DFT results

1. hydroxylated (-111) surface of monoclinic HfO₂ with 2.3 terminal and 2.3 bridging OH groups per nm², surface Hf atom (bonded to 6 O, and to F of the adsorbate; 2.0 Å below the adsorbate-free surface's top heavy atom) beside reacted HF (split into F (on Hf) and H (on O)), adsorbed at an areal density of 0.76/nm²: r2SCAN ΔSCF on r2SCAN+rVV10 geometries (remark: its lab check passed, but had no case like this; other products may be lower; less sure for a transition metal in a compound) core-level Hf 4f7/2 binding-energy shift (relative to the substrate's own line) 0.15 eV, initial-state part of the Hf 4f7/2 shift (relative to the substrate's own line) -0.04 eV, final-state (screening) part of the Hf 4f7/2 shift (relative to the substrate's own line) 0.19 eV